We ran PET-OMAD-S (machine-learned potential) on stannite copper cadmium germanium sulfide and found that its shear modulus (Hill average) is 26.83 GPa, its Young's modulus (Hill average) is 72.12 GPa, its elastic constant C11 is 101.9 GPa, its elastic constant C12 is 69.93 GPa, its elastic constant C13 is 65.31 GPa and its elastic constant C33 is 90.49 GPa.